DFT results

BaPdSiSn2 [No. 107] was studied in r2SCAN meta-GGA, where its reflectance at 450 nm equals 56 %, its reflectance at 550 nm equals 55 %, its reflectance at 633 nm equals 51 % and its reflectance at 650 nm equals 51 %. AgRu4Ti5 [No. 123] was studied in r2SCAN meta-GGA, where its reflectance at 450 nm equals 59 %, its reflectance at 550 nm equals 57 %, its reflectance at 633 nm equals 55 % and its reflectance at 650 nm equals 54 %. BCo4Pr [No. 191] was studied in r2SCAN meta-GGA, where its reflectance at 450 nm equals 54 %, its reflectance at 550 nm equals 57 %, its reflectance at 633 nm equals 58 % and its reflectance at 650 nm equals 59 %. Within r2SCAN meta-GGA, LaRh [No. 62] is found to have a reflectance at 450 nm of 57 %, a reflectance at 550 nm of 57 %, a reflectance at 633 nm of 60 % and a reflectance at 650 nm of 61 %.